First-principles data

With rMGGAC, we obtain for the neutral gold vacancy (VAu) in Ba₅Pd₂Au (Fmmm) (32-atom supercell) a DOS near E_F (about ±0.4 eV) of 0.772 states/eV per atom.
Calculations on the neutral tin vacancy (VSn) in Zr₅AgSn₃ (P6₃/mcm) (36-atom supercell) with DFT-r2SCAN yield a DOS near E_F (about ±0.4 eV) of 0.686 states/eV per atom.
With DFT-HSE06, we obtain for NaVF₄ (P2₁/c) a closest atom–atom distance of 1.864 Å.
Calculations on the (11-20) surface of CsO3Cl (R3m) (9.5 Å film) with DFT-PBEsol yield a γ_surf of 0.14 J m⁻².
With mTASK, we obtain for a niobium substitutional on magnesium (NbMg) in beta-magnesium silicide (with 2.5% niobium) (remark: doubtful: the moment doesn't fit the electron count, so bands are partly filled on this k-mesh) a net μ_spin per cell of 2.277 μB and a maximum spin magnetic moment on a single atom of 1.485 μB.
Calculations on ZrIr2In (I4/mmm) with BLYP yield a DOS near E_F (about ±0.4 eV) of 0.268 states/eV per atom.
Calculations on the neutral zirconium vacancy (VZr) in ZrCrB (P4/nmm) (24-atom host supercell, chemical potentials taken from the elemental phases) with DFT-HSE06 (remark: doubtful: it includes the strain energy of another functional's geometry) yield a formation enthalpy of 5.12 eV.
With DFT-r2SCAN, we obtain for Co₃Pd₃Ni(112̄0) surface (R3m) (6.5-Å-thick slab) an E_vac − E_F of 4.44 eV.